With DD-RSH-CAM, we obtain for Co on Mo's site in 2H-MoTe2 (space group P63/mmc) (remark: this charge state isn't settled) a minimum Co–Te interatomic distance in charge state -2 of 2.71 angstrom and a displacement of Co from the lattice site in charge state -2 of 0.05 angstrom.